Simulation summary

formula & space group & case & method & remark & energy relative to the P63mc structure [meV/atom] \\
\hline
wurtzite ZnS & P63mc & started as wurtzite & PET-OMAD-S (machine-learned potential) & - & 1.72 \\
InGeP & R3m & - & RPA@r²SCAN & - & -11.43 \\
CSi & P3m1 & - & TPSS & doubtful: it includes the strain energy of another functional's geometry & 0.93 \\
AgGaNiSc & P-3m1 & - & LDA & doubtful: it includes the strain energy of another functional's geometry & 3.54 \\
hexagonal NW & P-6m2 & - & MACE-MPA-0 (machine-learned potential) & doubtful & -38.51 \\